Q: What does r²SCAN+rVV10 give for the reaction W-O + H2O → W-OH + H-O of one molecule with one W-O bond in amorphous phase of WO$_{3}$ (with the unreacted molecule near a typical 1.83 Å bond between the W to be attacked (6 O neighbors) and the leaving O (2 W neighbors, bond angle 112°)) (remark: a learned potential made the glass; other bonds change too; its cells are open ones, with large voids)?
A: The QTAIM charge of the attacked W center is 2.99 e, the net atomic charge of the leaving O from Bader analysis is -1.07 e, the q$_{Bader}$(O of the molecule) is -1.31 e and the QTAIM charge of the transferred H atom is 0.70 e.